Calculated properties

1. MnCo₃ (space group Immm, #71), (100) surface: DFT-r2SCAN surface energy 2.54 J/m²
2. ThMn₂GaGe (space group I4mm, #107), (103) surface: DFT-r2SCAN surface energy 1.28 J/m²